DFT results

Calculations on diffusion of interstitial Na in MgO (magnesium monoxide) (+1 charge state) with DFT (r2SCAN) yield a migration barrier (in all three dimensions) of 0.34 eV.
With DFT (r2SCAN), we obtain for diffusion of interstitial Ru in InP (indium monophosphide) (+1 charge state, unpaired electrons: 3) (remark: The search reached its limit of time before it had tried every likely hop, so a lower path is likelier than usual) a migration barrier (in all three dimensions) of 0.57 eV.
Calculations on diffusion of interstitial W in GaAs (gallium monoarsenide) (neutral) with RPA+ on r2SCAN's orbitals (remark: At the highest saddle the closed shell isn't the lowest electronic state; If the spin changes on the way, to 2 unpaired electrons, the barrier in r2SCAN in the smaller cell could be as low as 1.54 eV; r2SCAN's gap at that k-point is only 0.18 eV in one structure, and the RPA is unsure at small gaps) yield a migration barrier (in all three dimensions) of 1.97 eV.
Calculations on diffusion of interstitial Ge in Y$_2$O$_3$ (yttrium sesquioxide) (Ia-3) (bixbyite, +4 charge state) with hybrid DFT (HSE06) yield a migration barrier (in all three dimensions) of 2.15 eV.
With DFT (r2SCAN), we obtain for diffusion of interstitial Ga in Al$_2$O$_3$ (aluminum(III) oxide) (R-3c) (corundum, +1 charge state) a migration barrier (in all three dimensions) of 1.84 eV.
Calculations on diffusion of interstitial La in SiC (carborundum) (3C, +3 charge state) with RPA+ on r2SCAN's orbitals (remark: this method missed its lab check) yield a migration barrier (in all three dimensions) of 3.22 eV.
Calculations on diffusion of interstitial B in ZnTe (zinc telluride) (-1 charge state) with DFT (r2SCAN) (remark: this method missed its lab check) yield a migration barrier (in all three dimensions) of 0.68 eV.
Calculations on the C–vacancy pair moving on the N sublattice in BN (boron nitride) (F-43m) (zinc-blende, neutral) with hybrid DFT (HSE06) yield a migration barrier (in all three dimensions) of 7.28 eV and a top of the highest hop in which the guest moves of 6.79 eV.
Calculations on migration of the Sb vacancy in GaIn$_3$Sb$_4$ (P-43m) (ion charge: -3, path: the easiest) with r2SCAN+rVV10 on a learned potential's paths yield a migration barrier of 1.82 eV.
Calculations on diffusion of interstitial C in ZrO$_2$ (zirconium(IV) oxide) (P2$_1$/c) (monoclinic, -2 charge state) with DFT (r2SCAN) yield a migration barrier (within the (1 0 0) plane) of 1.97 eV and a upper bound on the migration barrier (in all three dimensions) of 2.30 eV.
With DFT (r2SCAN), we obtain for Sc migration by the vacancy mechanism in AlAs (F-43m) (zinc-blende, on Al's site, paired with a vacancy of Al, charge -3) a migration barrier (in all three dimensions) of 1.83 eV and a top of the highest hop in which the guest moves of 0.43 eV.
With hybrid DFT (HSE06), we obtain for diffusion of interstitial He in ZnO (zinc monoxide) (neutral) (remark: this method missed its lab check) a migration barrier (along [0 0 1]) of 0.93 eV.
With hybrid DFT (HSE06), we obtain for diffusion of interstitial B in HfO$_2$ (hafnium(IV) oxide) (P2$_1$/c) (monoclinic, +3 charge state) a migration barrier (along [0 0 1]) of 0.70 eV.
Calculations on diffusion of interstitial Cr in GaN (gallium mononitride) (+3 charge state, unpaired electrons: 3) with RPA+ on HSE06's orbitals (remark: this method missed its lab check) yield a migration barrier (within the (0 0 1) plane) of 2.28 eV.
With HSE06 on a learned potential's paths, we obtain for Sc migration by the vacancy mechanism in Sc2Te3 (Fddd) (charge: 3, path: the easiest) a migration barrier of 1.25 eV.
Calculations on diffusion of interstitial Be in ZnSe (zinc monoselenide) (+2 charge state) with RPA+ on r2SCAN's orbitals (remark: this method missed its lab check) yield a migration barrier (in all three dimensions) of 1.12 eV.
With RPA+ on HSE06's orbitals, we obtain for the Cl–vacancy pair moving on the O sublattice in Ga$_2$O$_3$ (gallium sesquioxide) (β-phase, +1 charge state) (remark: The program warned of gap_may_close; this method missed its lab check) a migration barrier (along [0 1 0]) of 4.02 eV.
Calculations on diffusion of interstitial C in Si$_2$N$_2$O (disilicon dinitride oxide) (Cmc2$_1$) (orthorhombic, -2 charge state) with DFT (r2SCAN) yield a migration barrier (along [0 0 1]) of 2.24 eV and a upper bound on the migration barrier (in all three dimensions) of 2.81 eV.
Calculations on diffusion of interstitial Ni in TiO$_2$ (titanium(IV) oxide) (I4$_1$/amd) (anatase, +2 charge state, unpaired electrons: 2) with DFT (r2SCAN) yield a migration barrier (in all three dimensions) of 0.65 eV.
Calculations on diffusion of interstitial Al in SiO$_2$ (silicon(IV) oxide) (α-quartz, +3 charge state) with hybrid DFT (HSE06) (remark: this method missed its lab check) yield a migration barrier (along [0 0 1]) of 0.17 eV.
With DFT (r2SCAN), we obtain for Sb migration by the interstitial mechanism in C (Fd-3m) (diamond-cubic, charge +1, unpaired electrons: 2) (remark: The final single points moved r2SCAN's barrier by +0.16 eV, so it depends on the k-points, or on which electronic state a run finds; If the spin changes on the way, to 0 unpaired electrons, the barrier in r2SCAN could be as low as 5.20 eV; If the spin changes on the way, to 0 unpaired electrons, the barrier in HSE06 could be as low as 5.27 eV) a migration barrier (in all three dimensions) of 6.29 eV.
Calculations on migration of the Sc vacancy in cubic scandium sesquioxide (ion charge: 3, path: the easiest) with r2SCAN on a learned potential's paths yield a migration barrier of 2.30 eV.
Calculations on diffusion of interstitial Ag in LiTaO$_3$ (lithium metatantalate) (rhombohedral, +1 charge state) with RPA+ on HSE06's orbitals (remark: this method missed its lab check) yield a migration barrier (in all three dimensions) of 2.08 eV.
With hybrid DFT (HSE06), we obtain for diffusion of interstitial W in AlN (aluminium nitride) (+2 charge state, unpaired electrons: 2) (remark: this method missed its lab check) a migration barrier (within the (0 0 1) plane) of 2.04 eV.